Calculated properties

## thermal ALD of Ni on Ni(111) from Ni(acac)2, then O2, doses: 10 Pa for 2 s then 100 Pa for 10 s, with 5 s purges, acac: acetylacetonate
a mean-field microkinetic model on optB88-vdW//rev-vdW-DF2 (worse than guessing on published processes) results
remark: this model missed its lab check; the growth of metal is probably false, as such processes give oxides; the model has no sink for the precursor's carbon, so any that stays limits growth; saturation is unsure, as dense layers rebuild the surface; no growth of Ni, with solid C favoured; that may be false, as this functional puts deposition too far uphill
net Ni growth per cycle (100 °C): 0.00 atoms/nm²

## thermal ALD of NiSi from Ni(N,N'-dimethylacetamidinate)2 followed by Si₃H₈ on the Ni/Si-terminated NiSi(010) surface (cell axes ordered b < a < c), doses: 10 Pa for 2 s then 100 Pa for 10 s, with 5 s purges, Me-amd: N,N'-dimethylacetamidinate
a mean-field microkinetic model on RPBE//rev-vdW-DF2 (worse than guessing on published processes) results
remark: this model missed its lab check; may include a sideways shift of the top layer, which this method favours; growth from the precursor alone may be false; the precursor already loosens a ligand as it lands; the model has no sink for the precursor's carbon, so any that stays limits growth; saturation is unsure, as dense layers rebuild the surface; unlimited, CVD-like growth from an endless supply of gas, with solid C favoured; not yet steady
net Ni growth per cycle (200 °C): 0.18 atoms/nm²
net Si growth per cycle (200 °C): 0.17 atoms/nm²